Within r2SCAN on HSE06 geometries, a N-on-O substitution adjacent to H in an interstitial position (N_O–H_i) in hafnium dioxide (HfO2) (space group Pca2_1) (charge +1, spin 1/2, on the O site with 3 Hf at a mean 2.10 Å, about C1 symmetry, nucleus: O with 3 Hf at 2.08 to 2.18 Å, 1 H at 2.31 Å and 1 N at 2.37 Å, 2.37 Å from the atom with the most spin) (remark: this charge is never the stable one; the electron may be partly the host's own; in a test radical the isotropic part was over 25% off the all-electron value) is found to have an isotropic ¹⁷O hyperfine coupling a of -54.0 MHz and an axial ¹⁷O hyperfine coupling b (A∥ = a + 2b) of -36.2 MHz.